- diamond (carbon), Co_C center, charge -2, spin 3/2, about Td symmetry, nucleus: Co with 4 C at 1.78 Å, part of the defect and with the most spin: DFT-HSE06 (remark: transition-metal guests' couplings missed their lab check; the orbital term is left out, and may be large) smallest-magnitude principal value of the ⁵⁹Co hyperfine tensor -56.4 MHz, ⁵⁹Co HFC principal value Aii of intermediate magnitude -56.4 MHz, ⁵⁹Co principal hyperfine coupling constant of largest magnitude -56.4 MHz, core-polarisation part of A_iso(⁵⁹Co) -138 MHz